Simulation summary

When the reactant complex of the gas-phase abstraction WCl6 + SiCl3 → WCl5 + SiCl4 (doublet) is calculated with PBE0-D3(BJ)//ωB97X-D3(BJ) (remark: not checked against measurements; strong spin-orbit coupling is left out), the 298 K enthalpy referenced to the isolated reactants is -13.3 kJ/mol.
When the post-reaction complex for the gas-phase ligand metathesis GaF3 + AlI3 → GaF2I + AlFI2 (total electron spin 0) is calculated with PW6B95-D3(BJ)//ωB97X-D3(BJ) (remark: not checked against measurements), the 298 K enthalpy referenced to the isolated reactants is -266.0 kJ/mol.
We ran PBE0-D3(BJ)//ωB97X-D3(BJ) on the encounter complex for gas-phase conversion of RuOF4 and AlCl3 into RuOClF3 and AlCl2F by ligand exchange (total electron spin 0) (remark: not checked against measurements) and found that its 298 K enthalpy referenced to the isolated reactants is -69.2 kJ/mol.
When the exit-channel complex of the gas-phase ZrF4 + SiH3 → ZrF3 + SiH3F abstraction (spin doublet) is calculated with ωB97M-V//ωB97X-D3(BJ) (remark: not checked against measurements), the 298 K enthalpy referenced to the isolated reactants is -16.5 kJ/mol.
We ran PW6B95-D3(BJ)//ωB97X-D3(BJ) on the product complex of the gas-phase ligand exchange RhCl(CO)2 + Al(N(CH3)2)3 → Rh(N(CH3)2)(CO)2 + Al(N(CH3)2)2Cl (total electron spin 0) (remark: not checked against measurements) and found that its 298 K enthalpy referenced to the isolated reactants is -282.6 kJ/mol.
We ran r2SCAN-D4//ωB97X-D3(BJ) on the encounter complex in the gas-phase silyl-transfer reaction between YCl3 and SiH4 yielding Y(SiH3)Cl2 and HCl (total electron spin 0) (remark: not checked against measurements) and found that its 298 K enthalpy referenced to the isolated reactants is -36.7 kJ/mol.
When an intermediate of the gas-phase reaction RuCp2 + Si(NH2)4 → Ru(NH2)Cp + Si(NH2)3(cyclo[CHCHCHCHCH]) (singlet, with both the old and the new bonds; second reactant: a molecular model of an amino group; surface modeled: silicon nitride) is calculated with r2SCAN-D4//ωB97X-D3(BJ) (remark: not checked against measurements), the 298 K enthalpy referenced to the isolated reactants is 174.1 kJ/mol.
When the entrance-channel complex of the gas-phase WF6 + Si(NH2)3 → WF5 + SiF(NH2)3 reaction (doublet; second reactant: a molecular model of a K centre, which is a threefold Si with an unpaired electron; surface modeled: silicon nitride) is calculated with ωB97M-V//ωB97X-D3(BJ) (remark: not checked against measurements; strong spin-orbit coupling is left out), the 298 K enthalpy referenced to the isolated reactants is -8.8 kJ/mol.
When an intermediate formed when TiCl4 undergoes gas-phase ligand exchange with Al(CH3)3 to yield Ti(CH3)Cl3 and Al(CH3)2Cl (spin multiplicity 1, containing both the breaking and the forming bonds) is calculated with ωB97M-V//ωB97X-D3(BJ) (remark: not checked against measurements), the 298 K enthalpy referenced to the isolated reactants is -28.5 kJ/mol.
We ran PBE0-D3(BJ)//ωB97X-D3(BJ) on the encounter complex for gas-phase conversion of Ga(CH3)3 and Zn(C2H5)2 into Ga(C2H5)(CH3)2 and Zn(C2H5)(CH3) by ligand exchange (total electron spin 0) (remark: not checked against measurements) and found that its 298 K enthalpy referenced to the isolated reactants is -27.0 kJ/mol.
When the post-reaction complex for the gas-phase ligand metathesis MoCl4 + AlI3 → MoCl3I + AlClI2 (spin multiplicity 3) is calculated with ωB97M-V//ωB97X-D3(BJ) (remark: not checked against measurements), the 298 K enthalpy referenced to the isolated reactants is -92.6 kJ/mol.
When the encounter complex for gas-phase conversion of RhF6 and AlCl3 into RhClF5 and AlCl2F by ligand exchange (on the quartet potential energy surface) is calculated with PW6B95-D3(BJ)//ωB97X-D3(BJ) (remark: not checked against measurements), the 298 K enthalpy referenced to the isolated reactants is -249.5 kJ/mol.
When the reactant-side complex along the gas-phase abstraction path from Al(C2H5)3 + OH to Al(CH3CH)(C2H5)2 + H2O (spin doublet) is calculated with ωB97M-V//ωB97X-D3(BJ) (remark: not checked against measurements), the 298 K enthalpy referenced to the isolated reactants is -257.8 kJ/mol.
When an intermediate of the gas-phase ligand exchange Ru(Me-amd)2(CO)2 + Si2H6 → RuH(Me-amd)(CO)2 + CH3NC(CH3)N(CH3)SiH2SiH3 (singlet, with both the old and the new bonds; Me-amd: N,N'-dimethylacetamidinate) is calculated with PW6B95-D3(BJ)//ωB97X-D3(BJ) (remark: not checked against measurements), the 298 K enthalpy referenced to the isolated reactants is -12.0 kJ/mol.
We ran ωB97M-V//ωB97X-D3(BJ) on the post-reaction complex for the gas-phase ligand metathesis MoO2Cl2 + AlH3 → MoH(O)2Cl + AlH2Cl (total electron spin 0) (remark: not checked against measurements) and found that its 298 K enthalpy referenced to the isolated reactants is -149.0 kJ/mol.
We ran PW6B95-D3(BJ)//ωB97X-D3(BJ) on the reactant complex of the gas-phase abstraction Ru(cymene)(tmm) + OH → Ru(cyclo[C(CH(CH3)2)CHCHC(CH2)CHCH])(tmm) + H2O (doublet; cymene: p-cymene, tmm: trimethylenemethane) (remark: not checked against measurements) and found that its 298 K enthalpy referenced to the isolated reactants is -140.1 kJ/mol.
We ran PW6B95-D3(BJ)//ωB97X-D3(BJ) on the complex of Hf(SiH3)F3 with SiH3F resulting from gas-phase silyl group transfer between HfF4 and Si2H6 (total electron spin 0) (remark: not checked against measurements) and found that its 298 K enthalpy referenced to the isolated reactants is 53.1 kJ/mol.
We ran PW6B95-D3(BJ)//ωB97X-D3(BJ) on the reactant complex of the gas-phase reaction CoCp(CO)2 + Si(OH)4 → Co(OSi(OH)3)(CO)2 + CpH (singlet; second reactant: a molecular model of a silanol, in a model with no Si-H; surface modeled: silica) (remark: not checked against measurements) and found that its 298 K enthalpy referenced to the isolated reactants is -27.7 kJ/mol.
We ran PBE0-D3(BJ)//ωB97X-D3(BJ) on the reactant complex of the gas-phase abstraction Ga(CH3)3 + Cl → Ga(CH2)(CH3)2 + HCl (doublet) (remark: not checked against measurements) and found that its 298 K enthalpy referenced to the isolated reactants is -173.7 kJ/mol.
When the product complex of the gas-phase ligand exchange Ir(acac)(CO)2 + SiH2I2 → IrI(CO)2 + SiH2IOC(CH3)(CHC(CH3)(O)) (singlet; acac: acetylacetonate) is calculated with PBE0-D3(BJ)//ωB97X-D3(BJ) (remark: not checked against measurements), the 298 K enthalpy referenced to the isolated reactants is -89.0 kJ/mol.
We ran PW6B95-D3(BJ)//ωB97X-D3(BJ) on the reactant complex of the gas-phase reaction MoO2Br2 + Si(OH)(CH3)(OSiH3)2 → MoO2(OSi(CH3)(OSiH3)2)Br + HBr (singlet; second reactant: a molecular model of a silanol beside a methyl; surface modeled: a low-k organosilicate) (remark: not checked against measurements) and found that its 298 K enthalpy referenced to the isolated reactants is -53.3 kJ/mol.
We ran PW6B95-D3(BJ)//ωB97X-D3(BJ) on the exit-channel complex of the gas-phase TiCl4 + SiH3 → TiCl3 + SiH3Cl abstraction (spin doublet) (remark: not checked against measurements) and found that its 298 K enthalpy referenced to the isolated reactants is -134.6 kJ/mol.
When an intermediate of the gas-phase ligand exchange Rh(MeCp)(chd) + AlH3 → RhH(chd) + AlH2(MeCp) (singlet, with both the old and the new bonds; chd: 1,3-cyclohexadiene) is calculated with PW6B95-D3(BJ)//ωB97X-D3(BJ) (remark: not checked against measurements), the 298 K enthalpy referenced to the isolated reactants is -76.8 kJ/mol.
When an intermediate formed when RhCl(PF3)2 undergoes gas-phase ligand exchange with AlH(CH3)2 to yield RhH(PF3)2 and Al(CH3)2Cl (spin multiplicity 1, containing both the breaking and the forming bonds) is calculated with PBE0-D3(BJ)//ωB97X-D3(BJ) (remark: not checked against measurements), the 298 K enthalpy referenced to the isolated reactants is -247.5 kJ/mol.
When an intermediate of the gas-phase ligand exchange RuF5 + AlCl3 → RuClF4 + AlCl2F (quartet, with both the old and the new bonds, off the path) is calculated with ωB97M-V//ωB97X-D3(BJ) (remark: not checked against measurements; spin-contaminated), the 298 K enthalpy referenced to the isolated reactants is -200.0 kJ/mol.
We ran r2SCAN-D4//ωB97X-D3(BJ) on the product complex of the gas-phase abstraction Nb(CH3)3Cl2 + SiH3 → Nb(CH3)3Cl + SiH3Cl (doublet) (remark: not checked against measurements) and found that its 298 K enthalpy referenced to the isolated reactants is -35.0 kJ/mol.
We ran r2SCAN-D4//ωB97X-D3(BJ) on the product complex of the gas-phase reaction Si(CH3)3(N(CH3)2) + Si(O)(OSiH3)3 → Si(CH2)(CH3)2(N(CH3)2) + Si(OH)(OSiH3)3 (doublet; second reactant: a molecular model of a non-bridging oxygen, which is an Si-O radical; surface modeled: silica) (remark: not checked against measurements) and found that its 298 K enthalpy referenced to the isolated reactants is -140.1 kJ/mol.
When the entrance-channel complex of the gas-phase Si(OCH3)3(CH2CH2CH3) + Si(O)(OSiH3)3 → Si(OCH3)3(CHCH2CH3) + Si(OH)(OSiH3)3 reaction (doublet; second reactant: a molecular model of a non-bridging oxygen, which is an Si-O radical; surface modeled: silica) is calculated with r2SCAN-D4//ωB97X-D3(BJ) (remark: not checked against measurements), the 298 K enthalpy referenced to the isolated reactants is -51.0 kJ/mol.
When an intermediate of the gas-phase oxidative addition Ru(PhEt) + H2 → RuH2(PhEt) (triplet, with both the old and the new bonds; PhEt: ethylbenzene) is calculated with PBE0-D3(BJ)//ωB97X-D3(BJ) (ωB97X-V for some structures) (remark: not checked against measurements), the 298 K enthalpy referenced to the isolated reactants is -83.6 kJ/mol.
We ran r2SCAN-D4//ωB97X-D3(BJ) on the product complex of the gas-phase protolysis Pt(MeCp)(CH3)3 + HCl → Pt(CH3)3Cl + MeCpH (singlet; MeCpH: 1-methylcyclopentadiene) (remark: not checked against measurements) and found that its 298 K enthalpy referenced to the isolated reactants is -41.7 kJ/mol.
When an intermediate of the gas-phase silylation Pt(CH3)2(cod) + SiH4 → Pt(SiH3)(CH3)(cod) + CH4 (singlet, whose only reacting bonds are the old Pt-C and the new Pt-Si; cod: 1,5-cyclooctadiene) is calculated with PW6B95-D3(BJ)//ωB97X-D3(BJ) (remark: not checked against measurements), the 298 K enthalpy referenced to the isolated reactants is 17.8 kJ/mol.
When the reactant complex of the gas-phase ligand exchange Rh(cod)Cp + AlH3 → RhH(cod) + AlH2Cp (singlet; cod: 1,5-cyclooctadiene) is calculated with ωB97M-V//ωB97X-D3(BJ) (remark: not checked against measurements), the 298 K enthalpy referenced to the isolated reactants is -54.1 kJ/mol.